According to r²SCAN+rVV10, the neutral boron interstitial in CaY₆Se₈ in Fm3̄m, No. 225 (60-atom supercell, referenced to the pure elements) (remark: doubtful) has a ΔE_f of 2.17 eV.